Computed values

HSE06@PBE predicts that zinc-blende ZnO has a calculated E_gap of 2.35 eV. Experimentally, ZnO (F-43m) has a band gap of 3.27 eV (zinc blende).